1. BF$_3$ adsorbed on the clean Pd(111) surface, non-dissociative adsorption, θ = 0.95 nm⁻²: r2SCAN+rVV10 minimum nonbonded F(ads)···Pd(surf) distance 2.96 Å, largest change in d(B–F) from the free to the adsorbed molecule 0.005 Å